DFT results

[r2SCAN + spin-orbit coupling] C13H19ClO3 (P21): valence-band spin splitting = 0.00 meV, conduction-band spin splitting = 0.00 meV
[r2SCAN] Mn2Co2Ni2InGa (P-4m2, No. 115): elastic tensor component C11 = 298 GPa, elastic tensor component C12 = 52.4 GPa, elastic tensor component C13 = 128 GPa, elastic tensor component C33 = 222 GPa, elastic tensor component C44 = 125 GPa, elastic tensor component C66 = 50.7 GPa
[r2SCAN] La2Pd4SnSb3 (P-4m2, No. 115): formation energy per atom = -0.95 eV per atom
[r2SCAN+U] RbKNpO4 (I4mm, No. 107): Rb-site Vzz = -2.45 ×10²¹ V/m², asymmetry parameter of the electric field gradient at Rb = 0.00, modulus of the rubidium nuclear quadrupole coupling e²Qq/h = 7.92 MHz, max. NQR freq. (Rb) = 3.96 MHz, K-site Vzz = -0.54 ×10²¹ V/m², asymmetry parameter of the electric field gradient at K = 0.00
[r2SCAN] Ba3CaNp2O9 (C2/m, No. 12): unsigned on-site spin magnetic moment (Np, w/ SOC) = 1.63 Bohr magnetons
[r2SCAN] Ti2NbSn (Ama2, No. 40): formation energy per atom = -0.30 eV per atom
[r2SCAN+U shifted to the HSE06 gap] K2NiP2O6 (R-3m, No. 166): photon energy hν at the 1 per micron onset of direct absorption = 5.03 eV, calculated E_onset − Eg = 0.04 eV, photon energy hν at the 10 per micron onset of direct absorption = 5.04 eV, optical absorption coefficient for vertical transitions at a wavelength of 589 nm = 0.00 per μm, ideal solar cell efficiency for a 0.5 μm thick absorber with direct absorption only = 0.0 %
[r2SCAN] NiPdCu4 (P4/mmm, No. 123): intraband plasma frequency = 5.96 eV, root mean square (RMS) electron velocity on the Fermi surface = 6.89 ×10⁵ m/s, product of electrical resistivity ρ and carrier mean free path λ = 9.80 ×10⁻¹⁶ Ω m², plasma frequency along the direction where it is lowest = 5.86 eV, maximum plasma energy ħω_p = 6.01 eV, ρλ product along the best axis = 9.39 ×10⁻¹⁶ Ω m²